Within PET-OMat-S (machine-learned potential), MgVPCl (space group P4/mmm) is found to have a bulk elastic modulus of 69 GPa.
Within DFT (PBE), In2CdMnCl6 (space group R3) (on the lattice of Ag2CdMnCl6) is found to have a total magnetic moment per atom of 0.50 μB per atom.
Within DFT (PBEsol), Li₂Ag₄O₃ (space group P-3m1) is found to have an average DOS within approximately ±0.2 eV of the Fermi level of 0.464 states/eV per atom.
TiCoNiSi₂ (space group I-4m2) was studied in PET-OMat-S (machine-learned potential), where its bulk elastic modulus equals 168 GPa.
Within DFT-LDA, B1 LiCl (+3% biaxial strain in the (111) plane) is found to have a theoretical Eg^dir of 6.111 eV. In the lab, unstrained LiCl (NaCl structure, Fm-3m) shows a band gap of 9.4 eV.
Within DFT-LDA, delta-Ni₂Al₃ is found to have an average DOS within approximately ±0.2 eV of the Fermi level of 0.259 states/eV per atom.
HfSiO₄ (space group F-43m) was studied in GW (G₀W₀@PBE), where its theoretical Eg equals 7.03 eV. In the lab, HfSiO4 (amorphous) shows a band gap of 6.0 eV.
Within PBE+D3(BJ), HfTe₂ (space group P-3m1) (+1% biaxial strain in the (0001) plane) is found to have a cell volume per atom of 29.1 Å³ per atom.
B1 PbSe (+1.6% uniaxial strain along [110]) was studied in DFT (PBEsol) (remark: doubtful: the gap is so narrow that the bands may be crossed or inverted), where its theoretical Eg^dir equals 0.180 eV. As measured, unstrained PbSe (rocksalt, Fm-3m) has a smallest direct gap of 0.29 eV (300 K).
Within revPBE, Mg₃Hf₂O₇ (space group Cmc2₁) (remark: doubtful) is found to have a reciprocal of the direction-averaged inverse hole effective mass of 1.054 m0.
Mn₂ZrTiO₆ (space group R3) was studied in DFT (PBEsol), where its cell volume per atom equals 11.1 Å³ per atom.
Na₄AgAlSn₂ (space group C2/m) was studied in DFT-LDA (remark: doubtful), where its average DOS within approximately ±0.2 eV of the Fermi level equals 0.153 states/eV per atom.
MoNbCN (space group P4/mmm) was studied in DFT (PBE), where its density ρ equals 8.332 g cm⁻³, its average nearest-neighbor distance ⟨dNN⟩ equals 2.178 Å, its a equals 3.135 Å, its lattice parameter c equals 4.356 Å and its mean bond length between the Mo site and its 6 nearest neighbours equals 2.204 Å.
Within MACE-MPA-0 (machine-learned potential), InGaTe3 (space group R32) is found to have a cell volume per atom of 30.6 Å³ per atom.
AuLi₇O₄ (space group R-3m) (at 16 GPa) was studied in MACE-MPA-0 (machine-learned potential), where its cell volume per atom equals 10.5 Å³ per atom.
Within r2SCAN meta-GGA, WNb₂ (space group P-3m1) is found to have an average DOS within approximately ±0.2 eV of the Fermi level of 0.916 states/eV per atom.
CoRhAsBi (space group P3m1) was studied in PET-OMat-S (machine-learned potential), where its cell volume per atom equals 17.8 Å³ per atom.
Sn2Pb2Se3Te (space group P4/mmm) was studied in WC (remark: doubtful: it includes the strain energy of another functional's geometry), where its enthalpy of formation equals -0.41 eV per atom.
Within RPBE+D3, a sheet of AgBiCl4 is found to have a conduction-band effective mass of 0.57 m0.
Within GLLB-SC, Si₂GeO₆ (space group C222) (+2% biaxial strain in the (100) plane, other dimensions held) is found to have a theoretical Eg of 7.57 eV.
Within DFT (PBE), TiSiC2 (space group P63mc) (at 8 GPa) is found to have an a of 3.199 Å, a lattice parameter c of 10.23 Å, a density ρ of 3.662 g cm⁻³, an average nearest-neighbor distance ⟨dNN⟩ of 1.900 Å, a d_min(C–first shell) of 1.862 Å and a longest C–X distance (X = first-shell neighbor) of 2.089 Å.
Within PBEsol+SOC, AlB2-type TiB2 (space group P6/mmm) is found to have a theoretical Eg of 0.00 eV. Measurements on it find a band gap of 0 eV (a metal, no gap).
A freestanding sheet of AgBP₂S₆ (+1.5% biaxial strain in its plane) was studied in DFT (PBE), where its valence band maximum below the vacuum level equals 5.81 eV.
Al₂AsBi (space group P3m1) (on the lattice of Al2AsSb) was studied in HSE06 hybrid DFT, where its theoretical Eg equals 0.28 eV.